Calculated properties

We ran r²SCAN on MgSb2Se2S2 in Pnma and found that its B_0 is 24 GPa.

We ran HSE on LiCa7Y2BiS4F16 in Cmmm and found that its theoretical E_gap is 1.44 eV.